First-principles data

Task: estimate the MACE-MPA-0 (machine-learned potential) result for HfTi₂Se (Cmcm).
Answer: minimum optical phonon frequency ω_min at the Γ point (imaginary modes negative) 68.32 cm-1

Q: What does DFT-r2SCAN give for Os substituting for Ru in B20 RuSi (substituted fraction x = 1/16)?
A: The lattice parameter a is 4.709 Å, the mean dopant–neighbour distance over the 13 closest atoms is 2.700 Å and the relative change in volume per atom is 0.208 %.

Task: estimate the DFT-PBEsol result for the (110) surface of ZrPtPdIn (F-43m) (9.3 Å film).
Answer: calculated E_gap 0.00 eV

Task: estimate the SCAN+rVV10 result for Pb substituting for Tl (site 1 of 2) in RbTl₂InBr₄ (P2/m) (substituted fraction x = 1/8).
Answer: calculated largest spacing between adjacent energy levels near the Fermi level 2.100 eV and calculated HOMO-LUMO energy gap ΔE_HL 0.000 eV

Q: What does DFT-HSE06 give for Cu₆Zn (R-3) (remark: doubtful: it includes the strain energy of another functional's geometry)?
A: The E_f is -0.04 eV/atom.

Q: What does PET-MAD-S 1.6 (machine-learned potential) give for LuTlPo₂ (R-3m)?
A: The G_Hill is 17.16 GPa, the Hill-averaged Young's modulus is 42.66 GPa, the elastic constant C11 is 56.70 GPa, the elastic constant C12 is 12.70 GPa, the elastic constant C13 is 18.65 GPa and the elastic constant C33 is 37.85 GPa.

Q: What does DFT-r2SCAN give for the neutral Y vacancy in YGaF₆ (Fm-3m) (32 atoms per supercell)?
A: The mean outward displacement of first-shell atoms from the defect site is 0.013 Å and the greatest distance moved by any host atom is 0.013 Å.

Q: What does optB88-vdW give for CoRhPtAl₄ (C2/m)?
A: The DOS near E_F (about ±0.4 eV) is 0.345 states/eV per atom.